First-principles data

Task: estimate the RPBE result for the Cl-doped Σ7(111) twist grain boundary in fcc Cu (one solute atom per 1.16 nm²) (remark: only its sign in r2SCAN was checked against measurements).
Answer: solute-induced change in the work of separation per solute atom in the Rice-Wang model, solute staying where cleavage leaves it (negative = embrittling) -2.40 eV

Task: estimate the RPBE result for bcc Mo symmetric tilt Σ9 (114)/[1$\bar{1}$0] GB with Zn solute (one solute atom per 0.84 nm²) (remark: only its sign in r2SCAN was checked against measurements).
Answer: ΔW$_{sep}$ per solute atom (Rice-Wang), solute at the most stable site of either fracture surface, negative for embrittlement -1.21 eV

Q: What does GGA-PBEsol give for carbon interstitial at the coincident-site interface joining RhAl(110) to the O-terminated α-quartz-type SiO$_2$(0001) face (one solute atom per 1.25 nm², matched at 10:6 surface cells, rotated by 0°, SiO2 strained by 0.9% and -1.1%) (remark: the same calculation in r2SCAN missed its lab check; an idealized interface, with no sites tried inside the SiO2; the partner has distorted; the conductor would break within itself first; the fracture surfaces are metastable; the bare oxygen-rich face may have a lower form)?
A: The ΔW$_{sep}$ per solute atom (Rice-Wang), solute on the RhAl fracture surface, negative for embrittlement is 0.25 eV.

Q: What does GGA-PBEsol give for Mg impurity at the coincidence interface of (111)-oriented Cu and (0001)-oriented Ti (one solute atom per 0.66 nm², matched at 4:3 surface cells, rotated by 30°, Ti strained by -0.6% and -0.6%) (remark: the same calculation in r2SCAN missed its lab check; an idealized interface, with no sites tried inside the Ti; the conductor would break within itself first)?
A: The effect of solute on work of separation, per solute atom, Rice-Wang (positive = cohesion-enhancing, negative = embrittling), Ti-side fracture surface carrying the solute is -0.41 eV.